Compound & Space group & Method & Speed of sound (shear waves, polycrystal) [km/s] & Θ$_D$ (elastic) [K] \\
\hline
ordered LiMg$_{0.25}$Zn$_{0.25}$Cd$_{0.5}$As & No. 121 & r2SCAN & 2.888 & 353.1 \\